{"compound": "Sr2MnSbO6", "space_group": "I4/m", "method": "r²SCAN+U+rVV10", "largest local moment [μ_B]": 3.33, "saturation magnetization [T]": 0.38, "energy of the lowest non-ferromagnetic order relative to the ferromagnetic state [meV per magnetic atom]": 8}
{"compound": "Ba2RhH5", "space_group": "Pmn2_1", "method": "hybrid DFT (HSE06)", "calculated E_g [eV]": 1.3}
{"compound": "kotoite-type cobalt(II) orthoborate", "method": "r²SCAN+U", "remark": "the magnetic order is undecided", "largest local moment [μ_B]": 2.62, "saturation magnetization [T]": 0.33, "energy of the lowest non-ferromagnetic order relative to the ferromagnetic state [meV per magnetic atom]": -8}
{"compound": "Li3PrBi2", "space_group": "P-3m1", "method": "DFT (r2SCAN)", "remark": "4f moments left out", "magnetization M [μB/atom]": 0.0}
{"compound": "Cr2NiSb3", "space_group": "R32", "method": "DFT (r2SCAN)", "density [g cm⁻³]": 7.43, "formation energy with respect to competing phases [meV/atom]": 51, "E_coh [eV/atom]": 3.34, "DOS at E_F [per eV per atom]": 0.34}
{"compound": "KCdAs", "space_group": "P-6m2", "method": "DFT (r2SCAN)", "V/N [Å³/atom]": 30}
{"compound": "monoclinic GaAlO3", "space_group": "C2/m", "method": "G0W0 with the Bethe-Salpeter equation (from r²SCAN)", "lowest direct exciton energy (G0W0+BSE) [eV]": 5.93, "calculated E_b of the optical-gap exciton [eV]": 0.41}
{"compound": "Li2CrTcO4", "space_group": "Cm", "method": "r²SCAN+rVV10", "enthalpy of formation [eV/atom]": -2.1}